Calculated properties

MgZn3O4 (P3m1), +2% uniaxial strain parallel to [0001] by DFT (PBEsol) => unit cell dimension a 3.231 angstrom, c 10.57 angstrom, volumetric mass density 4.942 g/cm3, average distance from each atom to its closest neighbor 1.977 angstrom, minimum first-shell distance around O 1.964 angstrom, distance from oxygen to the furthest atom in its first coordination sphere 1.993 angstrom